Simulation summary

intermetallic Y₂Ni₇Zn₃ in P2/m, no. 10 was studied in r2SCAN, where its ΔEf equals -0.4 eV atom⁻¹.
Within r2SCAN+rVV10, the barium gold phosphide Ba₂Au₂P in C2/m, no. 12 is found to have a ΔEf of -0.9 eV atom⁻¹.
ScHfRhPd in F-43m was studied in r2SCAN, where its ΔEf equals -0.9 eV atom⁻¹.
Within r2SCAN, LaScMg4 in F-43m is found to have a ΔEf of -0.1 eV atom⁻¹.
the lithium indium rhodium oxide Li₄In₃RhO₈ in R-3m, no. 166 was studied in r2SCAN, where its ΔEf equals -1.8 eV atom⁻¹.
Within r2SCAN, Rb₃(B₁₂H₁₂)At in R-3m, no. 166 is found to have a ΔEf of -0.5 eV atom⁻¹.
Rb(O2)3F2 in C2/m was studied in r2SCAN+rVV10, where its ΔEf equals -0.7 eV atom⁻¹.
Within r2SCAN, HfNbN in P4/nmm is found to have a ΔEf of -1.2 eV atom⁻¹.
Zn(BH₄)₂ in I4₁22, no. 98 was studied in r2SCAN, where its ΔEf equals -0.1 eV atom⁻¹.
Within r2SCAN, intermetallic YMg₇ in Fm-3m, no. 225 is found to have a ΔEf of 0.0 eV atom⁻¹.
La8Ir2In in C2/m was studied in r2SCAN, where its ΔEf equals -0.4 eV atom⁻¹.
Within r2SCAN+U, SrCuVO₄(OH) in P2₁2₁2₁, no. 19 is found to have a ΔEf of -2.2 eV atom⁻¹.